Simulation summary

Q: What does r2SCAN+rVV10 give for single Na atom on freestanding monolayer h-BN with a tetravacancy (one N and its three nearest neighbours missing) (at the transition state for passing through)?
A: The energy cost of deforming the sheet is 0.32 eV.

Q: What does r2SCAN+rVV10 give for Ti single atom on defective free-standing 1H-WS2 monolayer with a four-atom vacancy (1 W + 3 neighbouring S) cut from the upper side (at the transition state for passing through)?
A: The energy cost of deforming the sheet is 1.73 eV.